DFT results

formula  symmetry  method  E_f [eV atom⁻¹]
SrIrRhO6  P312  MACE-MPA-0 (machine-learned potential)  -1.43
Ca2InO3Cl  P4/nmm  MACE-MPA-0+D3(BJ) (machine-learned potential)  -2.46
Na3Ag2F4Br  Cm  DFT (PBEsol)  -1.74
PbPtS2Se2  Imm2  DFT (PBEsol)  -0.23
AgZnVO4  I-4  r2SCAN meta-GGA  -1.79
Ba3Sc2S6  I4/mmm  PET-OMat-S (machine-learned potential)  -2.03
LaBiO2Te  I4mm  DFT (PBEsol)  -1.98
ordered PtTe1.5S0.5  P-3m1  HSE06+D3(BJ)  -0.45